LiScRh2 [Fm-3m] | r²SCAN | volume 14.4 Å³ per atom